{"formula": "Ti₂N₂O", "sg": "Cmc2₁, orthorhombic", "case": "-3% biaxial strain in the (100) plane, other dimensions held", "xc": "r2SCAN", "electron effective mass m* [m₀]": 1.29}
{"formula": "MoO₃", "case": "freestanding sheet", "xc": "PBE0@PBE", "ionization potential [eV]": 9.97}